| compound | case | functional | remark | result |
|---|---|---|---|---|
| α-cristobalite SiO2(101) surface with 4.9 single silanol groups per nm² | surface O atom (bonded to Si, and to Mo of the adsorbate; 0.3 Å below the adsorbate-free surface's top heavy atom) beside the adsorbed product of the step O-MoCl3(OH)* + H2O → O-MoCl2(OH)2* + HCl (earlier: MoCl5 binds at O-H and loses Cl as HCl, then H2O replaces the grafted group's Cl with OH, releasing HCl), surface concentration Γ = 0.61 nm⁻² | r2SCAN on r2SCAN+rVV10 geometries | the product may have lower forms | Bader charge of O (ground state) -1.28 e; Bader charge of O (with the core hole, counting its charge) -0.79 e |
| a-Y2Si2O7 | reaction Si-O + H2O → Si-OH + H-O of one molecule with one Si-O bond, at a representative 1.66 Å Si–O bond, with the attacked Si coordinated by 4 O, and the leaving O by 1 Si and 2 Y at 99° and 126° to that bond | transition-state theory on r2SCAN+rVV10 | not checked against measurements; a learned potential made the glass; other bonds change too; may be several orders of magnitude too high; the search is unsure in glasses with a metal; includes the molecule's move from another atom, where it may react more easily; rough, as the saddle's unstable mode wasn't resolved; a higher saddle may lie on the way; no tunnelling or back reaction | log10 of the rate constant in s⁻¹ (once the molecule is beside the bond, 25 °C) 1.6 |
| amorphous In-Ga mixed oxide with a molar In-to-Ga ratio of 1:1 | O atom (bonded to 1 In and 2 Ga at 1.82 to 2.16 Å) (the higher in coupling of 2 such), undefected host, quenched structure no. 1 | LAK on r2SCAN geometries | such values missed their lab check; a learned potential made the glass | quadrupole coupling C_Q of ¹⁷O 5.25 MHz |
| amorphous In-Ga-Zn oxide (In:Ga:Zn = 2:1:1) | metal with a share of the trapped electrons at an O vacancy holding one H (charge -1; with two electrons trapped on metals) | r2SCAN ΔSCF | not checked against measurements; a learned potential made the glass; most sites may ionize in a larger cell; some sites aren't minima in HSE06; some sites include a lasting rearrangement of the glass; most sites are probably less stable than at charge +1 | scatter (1σ) of the core-level In 3d binding-energy shift (over 17 sites where that is In) 0.20 eV |